crystal  symmetry  system  theory  remark  result
PtPdNi2  R-3m, no. 166  -  EAM (force field)  -  volume 12.9 Å³/atom
NbOBrI2  C2, no. 5  V(Br)^{0} defect, 30-atom simulation cell, with respect to the elemental phases  HSE06+D3(BJ)  doubtful: it includes the strain energy of another functional's geometry  formation energy 2.87 eV